Al on Ga's site with added H near the interface of amorphous SiO2 on β-Ga2O3(-201) (2.5 Å into the β-Ga2O3 from interface 1) was studied in TASK (remark: one site in one model; a metastable level in HSE06; involves a charge at which the stack's own anions bond to each other; its depth differs with its charge; the same calculation in HSE06 missed its lab check), where its thermodynamic transition level ε(+3/+2) relative to the β-Ga2O3 VBM equals 0.11 eV.